Simulation summary

A (110) film of HfAuCuIn (about 9 Å thick) was studied in GGA-PBEsol, where its density of states within about 0.2 eV of the Fermi level equals 0.472 states/eV per atom.
The (110) surface of MoRu2Al in P4/mmm (8.4 Å film) was studied in r2SCAN+SOC, where its density of states within about 0.2 eV of the Fermi level equals 0.741 states/eV per atom.
Ti4SnC2Se in P-6m2 was studied in r²SCAN, where its density of states within about 0.2 eV of the Fermi level equals 0.432 states/eV per atom.
D019 Ni3In(10-10) (4.6 Å thick film) was studied in HSE, where its density of states within about 0.2 eV of the Fermi level equals 0.356 states/eV per atom, its spin polarisation near the Fermi level equals 0.99 % and its largest spin moment on one atom equals 0.930 μB.
The (11-20) surface of Sc2InS in R3m (5.3 Å film) was studied in vdW-DF3-opt2, where its density of states within about 0.2 eV of the Fermi level equals 0.885 states/eV per atom.
Within GGA-PBEsol, the (010) surface of Sr2Pt2InSn3 in Cm (6.6 Å film) is found to have a density of states within about 0.2 eV of the Fermi level of 0.543 states/eV per atom.
Co8Ga(001) in I4/mmm, tetragonal (5.2 Å thick film) was studied in GGA-PBEsol, where its density of states within about 0.2 eV of the Fermi level equals 1.363 states/eV per atom, its spin polarisation near the Fermi level equals -72.37 % and its largest spin moment on one atom equals 1.795 μB.
Within BEEF-vdW, the (100) surface of Pd2Cu2InSn in I4mm (5.6 Å film) is found to have a density of states within about 0.2 eV of the Fermi level of 0.378 states/eV per atom.
Sc2RuZn4(100) in P4/nmm, tetragonal (16.7 Å thick film) was studied in GGA-PBEsol, where its density of states within about 0.2 eV of the Fermi level equals 0.307 states/eV per atom.
LaIr4B4(001) in P4_2/n, tetragonal (7.9 Å thick film) was studied in HSE, where its density of states within about 0.2 eV of the Fermi level equals 0.278 states/eV per atom.
Within GGA-PBEsol, a nanosheet of Hf2TaSn2Se10 in C2/m, monoclinic (1-layer) is found to have a density of states within about 0.2 eV of the Fermi level of 0.159 states/eV per atom.
V5Si(010) in Cmmm, orthorhombic (18.3 Å thick film) was studied in GGA-PBEsol, where its density of states within about 0.2 eV of the Fermi level equals 1.112 states/eV per atom.
Within r²SCAN, Sc2NiIn(110) in P4/mmm, tetragonal (11.2 Å thick film) is found to have a density of states within about 0.2 eV of the Fermi level of 0.703 states/eV per atom.
A (001) film of CaNiIn2 (about 8 Å thick, with Sn for the outermost In) was studied in AM05, where its density of states within about 0.2 eV of the Fermi level equals 0.687 states/eV per atom.
Within HSE, Ag2CuInS4 in I-4 is found to have a density of states within about 0.2 eV of the Fermi level of 0.615 states/eV per atom.
RhPt4Al5(101) in P4/m, tetragonal (8.5 Å thick film) was studied in r²SCAN, where its density of states within about 0.2 eV of the Fermi level equals 0.338 states/eV per atom.
Within HISS, the (10-10) surface of MgSc4PtCu2 in R-3m (6.7 Å film) is found to have a density of states within about 0.2 eV of the Fermi level of 0.575 states/eV per atom.
Within r2SCAN+SOC, TaNbSn(100) in I4mm, tetragonal (3.5 Å thick film) (remark: doubtful) is found to have a density of states within about 0.2 eV of the Fermi level of 0.619 states/eV per atom.
Within HSE, Sc2RhPd in P4/mmm is found to have a density of states within about 0.2 eV of the Fermi level of 0.400 states/eV per atom and a mean Fermi velocity of 6.270 10⁵ m/s.
BaRhAg2In4 in R-3m, rhombohedral was studied in r2SCAN+SOC, where its density of states within about 0.2 eV of the Fermi level equals 0.372 states/eV per atom.
HfB(001) in Cmcm, orthorhombic (11.2 Å thick film) was studied in HISS, where its density of states within about 0.2 eV of the Fermi level equals 0.376 states/eV per atom.
Within r2SCAN+D3(BJ), NbVB(100) in I4/mmm, tetragonal (6.6 Å thick film) is found to have a density of states within about 0.2 eV of the Fermi level of 0.774 states/eV per atom.
Within BEEF-vdW, PdNiSn2(10-10) in P-3m1, trigonal (6.9 Å thick film) (remark: doubtful) is found to have a density of states within about 0.2 eV of the Fermi level of 0.525 states/eV per atom.
Within GGA-PBEsol, YbHg in Pm-3m, cubic (remark: doubtful) is found to have a density of states within about 0.2 eV of the Fermi level of 2.098 states/eV per atom and a mean Fermi velocity of 1.832 10⁵ m/s.
Within HSE12s, BaPtAl2(001) in Cmcm, orthorhombic (3.7 Å thick film) is found to have a density of states within about 0.2 eV of the Fermi level of 0.521 states/eV per atom.
RhNi3(111) in Pm-3m, cubic (4.1 Å thick film) was studied in HSEsol, where its density of states within about 0.2 eV of the Fermi level equals 0.381 states/eV per atom, its spin polarisation near the Fermi level equals -23.02 % and its largest spin moment on one atom equals 1.122 μB.
Within r²SCAN, Mo5Ag(100) in P2/m, monoclinic (10.7 Å thick film) is found to have a density of states within about 0.2 eV of the Fermi level of 0.746 states/eV per atom.
A nanosheet of NbS2 in P-6m2, hexagonal (2-layer slab) was studied in vdW-DF-C09, where its density of states within about 0.2 eV of the Fermi level equals 0.859 states/eV per atom.
MgAgCu2(100) in I-4m2, tetragonal (3.8 Å thick film) was studied in HSE, where its density of states within about 0.2 eV of the Fermi level equals 0.338 states/eV per atom.
Within GGA-PBEsol, a (100)-oriented film of PdAu (thickness ≈ 9 Å, indexed as {0001} in the underlying hexagonal cell, Hg substituted for the outermost Au) (remark: doubtful: the cells may differ in a second way, such as a distortion that only some of them made, so their differences needn't come from the stated change) is found to have a density of states within about 0.2 eV of the Fermi level of 0.590 states/eV per atom.
Within vdW-DF3-opt2, CoNi2Al4 in C2/m, monoclinic is found to have a density of states within about 0.2 eV of the Fermi level of 0.355 states/eV per atom.
Within r²SCAN, the (111) surface of Co3Pd in Pm-3m (6.2 Å film) is found to have a density of states within about 0.2 eV of the Fermi level of 0.898 states/eV per atom, a spin polarisation near the Fermi level of -70.60 % and a largest spin moment on one atom of 2.056 μB.